Calculated properties

LaCuS2 (space group P3m1, trigonal), at p = 3 GPa / r2SCAN+D3(BJ) / total (electronic + ionic) dielectric constant: 13.8
Sc3GaAl2N6 (space group P-3m1) / PBEsol / total (electronic + ionic) dielectric constant: 34.9
dolomite-type SrMgC2O6, -2% (0001) biaxial strain / r2SCAN+D3(BJ) / total (electronic + ionic) dielectric constant: 8.6
Na2InAsI6 (space group R3, rhombohedral) / PBEsol (remark: doubtful) / total (electronic + ionic) dielectric constant: 28.2
Mg2CdZnO4 (space group P-4m2, tetragonal), -1% strain applied along the [001] axis / r2SCAN / total (electronic + ionic) dielectric constant: 7.5
ZnIn2SnO6 (space group R3), +1.2% uniaxial strain along [0001] / r2SCAN / total (electronic + ionic) dielectric constant: 13.6
Ba2Ag2S2Se (space group C2/m, monoclinic) / r2SCAN / total (electronic + ionic) dielectric constant: 12.0
CsAu2RhCl6 (space group R-3) / r2SCAN / total (electronic + ionic) dielectric constant: 8.4
GeGa2O4 (space group Ama2, orthorhombic), +2% biaxial (010) strain at constant perpendicular cell length / PBEsol / total (electronic + ionic) dielectric constant: 10.0
LiBaScP2 (space group I-4m2, tetragonal) / PBEsol (remark: doubtful) / total (electronic + ionic) dielectric constant: 23.4
Mg2PbGeN4 (space group Pmn21) / PBEsol (remark: doubtful) / total (electronic + ionic) dielectric constant: 12.1
In2AlGaS6 (space group P1, triclinic), fixed In2AlGaSe6 cell / r2SCAN / total (electronic + ionic) dielectric constant: 9.4